Mg2SSe [No. 62] was studied in SCAN, where its volume equals 24.9 Å³/atom. BIr3Sm [No. 8] was studied in GGA-PBEsol, where its volume equals 15.1 Å³/atom. HfN3Sm2 [No. 15] was studied in r²SCAN, where its volume equals 14.4 Å³/atom. Within r²SCAN, CoFe6Pd3 [No. 12] is found to have a volume of 12.9 Å³/atom.